We ran transition-state theory on RPBE with PBEsol's prefactor on one Co atom adsorbed on Cu(111) containing 25 at.% Co in the topmost layer (remark: not checked against measurements; the added element's arrangement is assumed; the prefactor is assumed, and may be tenfold off) and found that its rate per path of exchange with a surface atom (25 °C) is 8e-08 s⁻¹, its rate per path of exchange with a surface atom (100 °C) is 0.00064 s⁻¹, its rate per path of exchange with a surface atom (250 °C) is 18 s⁻¹ and its rate per path of exchange with a surface atom (400 °C) is 5300 s⁻¹. When a surface Ge atom (bonded to 3 Ge, and to In of the adsorbate; 0.2 Å below the adsorbate-free surface's top heavy atom; one of 2 alike) beside the adsorbed product of the step InMe3 → InMe2* + Me* on bare (100)-oriented germanium surface with asymmetric dimers in a primitive (2×2) pattern (at a coverage of 0.78/nm²) is calculated with HSE06 ΔSCF on r2SCAN+rVV10 geometries (remark: its lab check passed, but had no case like this; a 3p hole stands in for the 3d one; the product may have lower forms), the core-level Ge 3d5/2 binding energy (from the vacuum level of the adsorbate-free surface, calibrated to one measured line) is 33.32 eV and the core-level Ge 3d5/2 binding-energy shift (relative to the substrate's own line) is -0.50 eV. We ran r2SCAN ΔSCF on HSE06 geometries on an O atom (bonded to 3 Al at 1.73 to 1.89 Å; 1.8 Å from the defect's centre; 3.1 Å into the amorphous Al2O3 from the interface) at an O vacancy (charge +2; 1.9 Å into the amorphous Al2O3 from the interface) in a stack of bilayer of a-HfO₂ on top of a-Al₂O₃ (remark: atoms' shifts narrowly missed their lab check; one small model of the interface; includes a wider rearrangement of the stack) and found that its core-level O 1s binding-energy shift (relative to the mean line inside the amorphous Al2O3 without the defect) is 0.65 eV. We ran HSE on the magnesium–zinc complex (MgAl–ZnAl) in corundum (alumina) (charge 0, spin 1, about C1 symmetry, nucleus: Al with 6 O at 1.83 to 2.01 Å, 1.84 Å from the atom with the most spin) (remark: the isotropic part lacks core polarization) and found that its principal ²⁷Al hyperfine value (smallest in size) is -11.4 MHz, its principal ²⁷Al hyperfine value (middle in size) is -13.3 MHz and its principal ²⁷Al hyperfine value (largest in size) is -13.6 MHz. When the second transition state in the aqueous cleavage of the Ti-N bond of Ti(OH)3-NHTi(OH)3 (a cluster model of the oxidised surface of a nitride of Ti) by H2PO4⁻ (3 further explicit waters, etchant at 1 mol/L, a path on which the metal first binds the new group; at this point: Ti-O forms) is calculated with B3LYP-D4/C-PCM, the Ti-N distance (bond to the leaving group) is 2.247 Å, the magnitude of the imaginary frequency is 93 cm-1, the Ti-O distance (forming bond) is 2.779 Å and the angle between the forming bond and the bond to the leaving group is 90 degrees. When an O atom (bonded to 2 In and 2 Zn; 3.15 Å from the defect) at an O vacancy holding one H (charge +1; as H on metal; the missing O was bonded to 4 In; nearest metals In at 2.0 Å, In at 2.0 Å, In at 2.3 Å, In at 3.6 Å and In at 3.6 Å) in amorphous In-Ga-Zn oxide (In:Ga:Zn = 5:1:3) is calculated with r²SCAN (remark: not checked against measurements; a learned potential made the glass; without the cell's charged background, about 0.2 eV higher per unit of positive charge; with the core hole its sign may differ), the initial-state O 1s binding-energy shift (relative to its element's mean in the defect-free film) is -0.02 eV and the initial-state O 1s binding-energy shift (relative to the same atom without the defect) is 0.11 eV. We ran r2SCAN+rVV10//rev-vdW-DF2 on the reaction Ni(CH2CHCH2)(Cp)* → Ni(cyclo[CCHCHCHCH])(CH2CHCH2)* + H* on Ni-terminated δ-Ni2Si(100) (axes b < a < c) precovered with 22.9 Ni per nm² (surface cell area 1.05 nm²) (remark: the same calculation in rev-vdW-DF2 missed its lab check on clean surfaces' barriers; may include the slab's own magnetism; the program warned about an electronic state) and found that its energy of the transition state relative to the gas-phase reactant is -3.34 eV and its energy of the transition state less that on the clean surface, both relative to the gas is -1.17 eV. We ran PBE0-D3(BJ)/SMD//B3LYP-D4 on the aqueous cleavage of the Ge-O bond of Ge(OH)3-OGe(OH)3 (a cluster model of GeO2) by HF (2 further explicit waters, etchant at 1 mol/L, associative path) (remark: this method missed its lab check) and found that its Gibbs energy barrier at 25 °C (largest rise from the reactants or any minimum reached first) is 40.3 kJ/mol and its log10 of the Eyring rate per bond in s⁻¹ (25 °C, 1 mol/L of etchant) is 5.7.